Computed values

Zr2MnPt9 in P4/mmm by r²SCAN+rVV10 => average DOS within approximately ±0.4 eV of the Fermi level 0.506 states/eV per atom, degree of spin polarisation around EF 11.42 %, maximum local spin moment 4.294 μB
orthorhombic Si₅C₇ in Pmm2, neutral Si vacancy defect (Vac_Si) (site 2 of 5), 48-atom cell by r²SCAN-L => average DOS within approximately ±0.4 eV of the Fermi level 0.014 states/eV per atom
orthorhombic SnZr₃N in Cmcm by DFT-PBEsol => average DOS within approximately ±0.4 eV of the Fermi level 0.506 states/eV per atom
orthorhombic Al₁₅Ga₁₂Sr₄Si in Imm2 by MS-B86bl => average DOS within approximately ±0.4 eV of the Fermi level 0.271 states/eV per atom